Computed values

| Formula | Space group | Case | Functional | Remark | E_surf [J/m²] |
|---|---|---|---|---|---|
| YScRuAg | P4mm | (110) surface, 4.7 Å film | r2SCAN+rVV10 | doubtful: it includes the strain energy of another functional's geometry | 1.46 |
| Mg2 Ti1 Zr1(1 1 0) slab | P4mm, No. 99 | t_film = 8.4 Å | HSE | doubtful: it includes the strain energy of another functional's geometry | 1.36 |
| Sc1 Sn1 Sr1(1 0 0) slab | P4/nmm, No. 129 | t_film = 7.2 Å | DFT-LDA | doubtful: it includes the strain energy of another functional's geometry | 0.96 |
| Cd1 Se3 Zn2(0 1 0) slab | Cc, No. 9 | t_film = 6.1 Å | HSE | - | 0.37 |